Computed values

compound, symmetry, system, theory, remark, result
the aqueous cleavage of the Ta-O bond of TaO(OH)2-OTaO(OH)2 (a cluster model of Ta2O5) by HBr, -, "3 further explicit waters, etchant at 1 mol/L, its parts already together, a path on which the metal first binds the new group", PBE0-D3(BJ)/SMD//B3LYP-D4, "this method missed its lab check; includes the metal's uptake of water; the metal may hold too few waters; forms with a further bridge, which can be much lower, were left out", free energy of the Ta–Br bond-forming transition state TS1 relative to the isolated reactants at 25 °C -23.0 kJ mol⁻¹
β-Si₃N₄ (0001) with surface densities of 6.0 nm⁻² for NH₂ and 6.0 nm⁻² for NH, -, "N atom (in a molecule with no bond to the surface; bonded to 2 C and Si; accepting an H bond from N; one of 3 alike) of intact adsorbed SiH(NMe2)3, adsorbate coverage of 0.67 per nm²", r2SCAN ΔSCF on r2SCAN+rVV10 geometries, "its lab check passed, but had no case like this", BE(N 1s) relative to E_vac of the surface prior to adsorption (single-line experimental calibration) 403.19 eV; nitrogen 1s core-electron binding energy shift (ΔCEBE) from the same level in the substrate 2.77 eV; initial-state contribution to the N 1s core-level shift relative to the substrate peak 1.92 eV; core-hole screening contribution to the N 1s BE shift relative to the substrate signal 0.85 eV
α-cristobalite SiO₂(101) with a surface OCH₃ density of 4.9 nm⁻², -, "C atom (in CO; bonded to O, and to O and C of the surface) of reacted CO (turned into C2H3O (with CH3 from the slab, on O)), adsorbate coverage of 0.61 per nm²", PBEsol ΔSCF on r2SCAN+rVV10 geometries, "its lab check passed, but had no case like this; other products may be lower; less sure, as electrons probably drifted into a level that the hole pulls down", BE(C 1s) relative to E_vac of the surface prior to adsorption (single-line experimental calibration) 293.61 eV
vitreous LaAlO₃, -, "reaction Al-O + H2O → Al-OH + H-O of one molecule with one Al-O bond, TS, representative 1.78 Å bond, attacked Al with 4 O neighbours, leaving O with 2 Al + 1 La neighbours at 114° and 122° to the bond", r2SCAN+rVV10, a learned potential made the glass, imaginary frequency (rest of the glass fixed) 102 cm⁻¹; Al···O separation of the attacked centre and the leaving atom 2.82 angstrom; r(Al_attacked–O_molecule) 1.86 angstrom; distance between the O of the molecule and the transferred H 0.99 angstrom; O(leaving)–H(transferred) distance 1.78 angstrom
gas-phase oxygen transfer TaHCp2 + N2O → TaH(O)Cp2 + N2, -, -, ωB97M-V//ωB97X-D3(BJ), this method missed its lab check on activation energies; strong spin-orbit coupling is left out; a far lower saddle may exist, transition-state enthalpy relative to the separated reactants at 298 K for the triplet pathway 30.6 kJ mol⁻¹
the reaction HCHO* → HCO* + H* on Ru(0001) precovered with 2.9 CH2CHCH2 per nm², -, 1.02 nm² cell, rev-vdW-DF2, not checked against measurements; an adsorbed state may be short-lived, reaction energy with each species adsorbed separately -0.39 eV
monoclinic HfO₂, "P2₁/c, no. 14", "Sn-S pair (Sn_Hf–S_O), charge +1, spin 1/2, on the O site with 3 Hf at a mean 2.08 Å, about C1 symmetry, nucleus: O with 4 Hf at 2.15 to 2.24 Å, 2.84 Å from the atom with the most spin", r2SCAN on HSE06 geometries, this charge is never the stable one, nuclear quadrupole coupling constant of ¹⁷O -0.64 MHz; Voronoi atomic spin population ρ 0.045 electrons
A-type La₂O₃, -, "Si-Hf pair (Si_La–Hf_La), charge +2, atom: O with 1 Si at 1.68 Å, 1 Hf at 2.17 Å and 2 La at 2.55 Å, 1.7 Å from the defect", DFT (r2SCAN), -, QTAIM atomic charge of O in the ground state -1.53 e; Bader charge difference Δq of O (defective minus pristine crystal) -0.17 e
Ge(110) surface with each topmost Ge atom bonded to one H atom, -, "etch step (*Ge)(*GeH)2Ge• + FNO(g) → (*Ge)(*GeH)2GeF + NO(g) (the dangling bond taking F from FNO), 1.36 nm² surface cell", rev-vdW-DF2//r2SCAN+rVV10, r2SCAN+rVV10 missed its lab check on barriers; a lower path may exist; no saddle was found; semilocal DFT tends to lower or remove radicals' barriers, "overall Ea (max. rise from any state to a later one, incl. desorption) 0.12 eV"
amorphous-phase Ga₂O₃, -, "Ga atom (bonded to 4 O; 3.17 Å from the defect) at interstitial H (charge -1; as H on metal; nearest metals Ga at 1.7 Å, Ga at 1.9 Å, Ga at 2.8 Å, Ga at 3.2 Å and Ga at 3.3 Å)", DFT (r2SCAN), such values missed their lab check; a learned potential made the glass; usually not the lowest form at this charge, C_Q(⁷¹Ga) 20.1 MHz; EFG tensor asymmetry 0.82
"acetylacetone (enol) adsorbed on bare Si(111), with adatoms and rest atoms (2×2)", -, "coverage 0.65 per nm², intact", ωB97M-V//r2SCAN+rVV10, "the same calculation in r2SCAN+rVV10 missed its lab check; at best metastable, as a reacted form is lower in r2SCAN+rVV10", "energy of adsorption, negative when adsorption is favorable -2.41 eV"
InGaZnO₄, "P2/m, no. 10", "Zn-Li pair (Zn_Ga–Li_Zn), Ga and Zn ordered in rows, charge +1, spin 3/2, about C1 symmetry, nucleus: O with 1 Ga at 1.92 Å, 1 Li at 2.00 Å and 1 Zn at 2.05 Å, 3.34 Å from the atom with the most spin", DD-PBE0 on HSE06 geometries, -, ¹⁷O A_iso -16.6 MHz; ¹⁷O anisotropic HFCC A_aniso (A∥ = A_iso + 2A_aniso) -41.8 MHz; nuclear quadrupole coupling constant of ¹⁷O -13.4 MHz; Voronoi atomic spin population ρ 0.827 electrons
4H-SiC(0001̄) slab whose top-layer C atoms are each capped with a single H, -, "etch step (*Si)CH3 + *Si-H → *Si-*Si + CH4(g) (CH4 leaving, with a neighbour's H; once the site has reacted with 2 H2), 0.98 nm² surface cell", RPBE//r2SCAN+rVV10, not checked against measurements; may include the relief of strain in an etched pit; on the hexagonally stacked one of this polytype's two terraces; other bonds change too, "reaction energy with the products still on the surface, before desorption -1.57 eV"
aqueous-phase complexation reaction TaO(OH)₃(H₂O)₂ + C₆H₆O₃ ⇌ Ta(C₆H₅O₃)(OH)₄ + 2 H₂O, -, "ligand, in any protonation state: maltolate", ωB97M-V/SMD//B3LYP-D4 with no outer waters, "not checked against measurements, and ωB97M-V/SMD's mean absolute error on binding constants is 9.3 log units", log K at 25 °C 9.4; standard molar Gibbs energy of reaction at 25 °C -53.7 kJ mol⁻¹
"indium gallium oxide (amorphous, 1 In per 2 Ga)", -, "In atom (neighbours O at 2.05, 2.11, 2.12, 2.19, 2.20 and 2.38 Å; nearest metal In at 3.07 Å), undefected host, quenched structure no. 4", r2SCAN ΔSCF, not checked against measurements; a learned potential made the glass, "EB(In 3d) − ⟨EB(In 3d, defect-free film)⟩ -0.38 eV"
reaction Ni(CH2CHCH2)2(g) + 3 [Al(CH3)2Cl]2(g) → NiAl(s) + 2 Al(CH2CHCH2)(CH3)2(g) + 3 Al(CH3)Cl2(g) + 5 CH3(g), -, -, optB88-vdW//rev-vdW-DF2, "this method missed its lab check, putting depositions too far uphill", "reaction energy (electronic) 11.35 eV; Gibbs reaction energy at 200 °C, all gases at 1 bar each 6.20 eV; Gibbs reaction energy at 300 °C, all gases at 1 bar each 5.25 eV; Gibbs reaction energy at 400 °C, all gases at 1 bar each 4.32 eV"
surface reaction SiH₂I₂* → SiHI₂* + H* on silicon-terminated Mo₃Si(110) precovered with 3.7 PF₃/nm², -, surface cell area 1.35 nm², RPBE//rev-vdW-DF2, "not checked against measurements; the layer rearranges into a higher form than its reference, and a lower one may exist; an adsorbed state may be short-lived", reaction energy with each species adsorbed separately -0.44 eV
atomic F adlayer on Al-terminated Ni₂Al₃(101̄1), -, surface cell area 1.21 nm², r2SCAN+rVV10//rev-vdW-DF2, not checked against measurements; the surface itself rearranges, "adlayer formation energy per adsorbate at 6.6/nm², with gas-phase F₂ as the reference state -4.89 eV; adlayer formation energy per adsorbate at 8.3/nm², with gas-phase F₂ as the reference state -4.87 eV; adlayer formation energy per adsorbate at 10.8/nm², with gas-phase F₂ as the reference state -4.84 eV; adlayer formation energy per adsorbate at 12.4/nm², with gas-phase F₂ as the reference state -4.82 eV; adlayer formation energy per adsorbate at 17.4/nm², with gas-phase F₂ as the reference state -4.73 eV"
"gallium zinc oxide (amorphous, 5 Ga per 1 Zn)", -, "O atom (bonded to 2 Ga and 1 Zn; 2.32 Å from the defect) at an O vacancy with two H 2.7 and 4.2 Å away (charge +2; as one H on metal and a hydroxyl; the missing O was bonded to 3 Ga; the metals nearest to the vacant site are Ga at 2.0 Å, Ga at 2.1 Å, Ga at 2.4 Å, Ga at 2.8 Å and Ga at 3.4 Å)", DFT (r2SCAN), such values missed their lab check; a learned potential made the glass, ¹⁷O quadrupolar coupling constant C_Q 6.37 MHz; EFG tensor asymmetry 0.37
the reaction Rh(MeCp)(chd)* → Rh(chd)* + (MeCp)* on Rh(111) precovered with 7.6 O per nm², -, "1.57 nm² cell, chd: 1,3-cyclohexadiene", RPBE//rev-vdW-DF2, the layer has a lower arrangement that the search missed; the search may have missed a lower arrangement of the layer; any barrier to entering the layer is left out, transition-state energy referenced to the vapor-phase reactant 1.89 eV
pristine GaAs(110), -, "As atom (bonded to 3 H, and to Ga of the surface) of intact adsorbed AsH3, adsorbate coverage of 0.74 per nm²", r2SCAN ΔSCF on r2SCAN+rVV10 geometries, "its lab check passed, but had no case like this; its calibration, in a metal, may not carry over", BE(As 3d5/2) relative to E_vac of the surface prior to adsorption (single-line experimental calibration) 48.15 eV
"indium gallium oxide (amorphous, 3 In per 1 Ga)", -, "In atom (bonded to 4 O at 2.03 to 2.09 Å), undefected host, quenched structure no. 8", LAK on r2SCAN geometries, "such values missed their lab check, which had only other elements; a learned potential made the glass", ¹¹⁵In NMR quadrupolar coupling parameter C_Q 219 MHz
amorphous In-Ga-Zn-O (In:Ga:Zn = 2:3:1), -, "O atom (bonded to 2 In and 1 Ga; 2.73 Å from the defect) at an O vacancy with one H 5.5 Å away (charge +1; as H on metal; the missing O was bonded to 1 In and 2 Ga; the metals nearest to the vacant site are Ga at 1.8 Å, Ga at 2.1 Å, In at 2.3 Å, Ga at 2.8 Å and Ga at 3.3 Å)", LAK on r2SCAN geometries, such values missed their lab check; a learned potential made the glass, ¹⁷O quadrupolar coupling constant C_Q 4.17 MHz
baddeleyite (ZrO₂), -, "Si-Mg pair (Si_Zr–Mg_Zr), charge -1, spin 1/2, about C1 symmetry, nucleus: O with 1 Si at 1.60 Å, 1 Zr at 2.10 Å and 1 Mg at 2.18 Å, 2.7 Å from the atom with the most spin", hybrid DFT (HSE06), this charge is never the stable one, ¹⁷O principal hyperfine coupling constant (smallest in magnitude) -0.44 MHz; ¹⁷O A-tensor eigenvalue of intermediate magnitude -0.59 MHz; oxygen-17 hyperfine interaction tensor eigenvalue farthest from zero -15.6 MHz; core correction A1c to the ¹⁷O Fermi-contact hyperfine coupling 3.90 MHz